First-principles data

compound  system  functional  remark  result
Si-N bond scission by aqueous H3PO4 in SiF3-NHSiH3 (a model cluster for Si3N4)  no further explicit waters, etchant at 1 mol/L, associative path  LC-ωPBE-D3(BJ)/SMD//B3LYP-D4  this method missed its lab check  ΔG of the reactant complex vs. separated reactants (25 °C) 21.2 kJ mol⁻¹; ΔG for forming the first intermediate, an adduct, from the separate reactants at 25 °C 14.7 kJ mol⁻¹; free energy of the hydrogen-transfer transition state TS2 with respect to the isolated reactants at 25 °C 22.7 kJ mol⁻¹; ΔG(separated reactants → adduct Int2) at 25 °C -17.3 kJ mol⁻¹; relative Gibbs energy of TS3 (Si-N scission and H transfer, 25 °C, separated reactants = 0) 24.2 kJ mol⁻¹; Gibbs energy ΔG of the post-reactive complex relative to the reactants at infinite separation (25 °C) -25.3 kJ mol⁻¹
the aqueous cleavage of the Si-H bond of Si(OH)3-H by water (helped by NH3)  3 further explicit waters, etchant at 1 mol/L, associative path  ωB97M-V/C-PCM//B3LYP-D4  this method missed its lab check  ΔG of the reactant complex vs. separated reactants (25 °C) 24.5 kJ mol⁻¹; ΔG_TS1 referenced to the separate reactants (Si–O bond making and H transfer, T = 25 °C) 59.7 kJ mol⁻¹; ΔG for forming the first intermediate, an adduct, from the separate reactants at 25 °C 44.4 kJ mol⁻¹; ΔG‡(TS2) with respect to the separated reactants for Si–H bond scission at 25 °C 81.7 kJ mol⁻¹; second-intermediate free energy referenced to the free reactants (bond broken, entering group bonded to the centre, 25 °C) 44.8 kJ mol⁻¹; ΔG(TS3, H transfer) vs. separated reactants at 25 °C 50.4 kJ mol⁻¹
aqueous cleavage of the Si-C bond of SiF3-CH=CH2 (a cluster model of a low-k film, as made or after a plasma) by F⁻  3 further explicit waters, etchant at 1 mol/L, associative path  DLPNO-CCSD(T)/CBS//B3LYP-D4 plus ωB97M-V/SMD solvation  this method missed its lab check  ΔG of the reactant complex vs. separated reactants (25 °C) 34.2 kJ mol⁻¹; ΔG for forming the first intermediate, an adduct, from the separate reactants at 25 °C -14.0 kJ mol⁻¹; ΔG of TS2 vs. separated reactants (Si–O formation, 25 °C) 11.6 kJ mol⁻¹; ΔG(separated reactants → adduct Int2) at 25 °C 11.5 kJ mol⁻¹; relative Gibbs free energy G_rel of TS3 versus separated reactants, Si-C bond breaking and H transfer, 25 °C 108.8 kJ mol⁻¹; Gibbs energy ΔG of the post-reactive complex relative to the reactants at infinite separation (25 °C) -110.8 kJ mol⁻¹
rupture of the Ta–O linkage of TaO(OH)2-OTaO(OH)2 (a molecular model of Ta2O5) in water on attack by HO2⁻ (whose O–O linkage stays intact)  3 further explicit waters, etchant at 1 mol/L, a path on which the metal first binds the new group  PBE0-D3(BJ)/SMD//B3LYP-D4  this method missed its lab check; includes the metal's uptake of water; the metal may hold too few waters; forms with a further bridge, which can be much lower, were left out  ΔG of the reactant complex vs. separated reactants (25 °C) -105.7 kJ mol⁻¹; relative Gibbs energy of TS1 (Ta-O formation, 25 °C, separated reactants taken as zero) -96.8 kJ mol⁻¹; ΔG for forming the first intermediate, with the bond unbroken and a new non-water ligand on the metal, from the separate reactants at 25 °C -107.3 kJ mol⁻¹; free energy of the hydrogen-transfer transition state TS2 with respect to the isolated reactants at 25 °C -101.4 kJ mol⁻¹; relative free energy of the bond-intact second intermediate bearing a new non-aqua ligand on the metal (25 °C, sum of isolated reactants set to zero) -128.6 kJ mol⁻¹; free energy of intermediate 3 with respect to the isolated reactants at 25 °C (bond not yet cleaved, metal bearing a new group other than water) -146.6 kJ mol⁻¹